{"formula": "Sr₇Cu₈MgO₁₆", "sg": "C2/m", "xc": "r2SCAN+U, harmonic", "softest zone-centre optic mode frequency (r²SCAN+U, negative when imaginary) [cm^-1]": -106, "highest Γ-point phonon frequency without LO-TO splitting (r2SCAN+U) [cm^-1]": 597, "minimum phonon frequency over cell-doubling q-points calculated with r2SCAN+U (negative values indicate imaginary modes) [cm^-1]": -117, "lowest phonon frequency ω_min in r2SCAN+U (negative if imaginary, otherwise set to 0) [cm^-1]": -117, "maximum phonon frequency (r2SCAN+U) [cm^-1]": 620}
{"formula": "Mg₄NiO₄(OH)₂", "sg": "R-3m", "xc": "harmonic phonons (r2SCAN+U+rVV10, with PBEsol+U's Born charges)", "softest zone-centre optic mode frequency (r²SCAN+U, negative when imaginary) [cm^-1]": 90, "highest Γ-point phonon frequency without LO-TO splitting (r2SCAN+U) [cm^-1]": 3857, "minimum phonon frequency over cell-doubling q-points calculated with r2SCAN+U (negative values indicate imaginary modes) [cm^-1]": -82, "lowest phonon frequency ω_min in r2SCAN+U (negative if imaginary, otherwise set to 0) [cm^-1]": -174, "maximum phonon frequency (r2SCAN+U) [cm^-1]": 3868}